Simulation summary

With SevenNet-l3i5 (machine-learned potential), we obtain for neutral Y_{i} in CP3S4Y8 (R-3m) (32-atom host supercell, chemical potentials taken from the elemental phases) a defect formation enthalpy ΔH_f of 3.93 eV.